SevenNet-l3i5 (machine-learned potential) run on HfGeO4 in I41/a finished: wavenumber of the lowest-lying optical phonon at the Brillouin zone centre (negative if imaginary) = 130.5 cm-1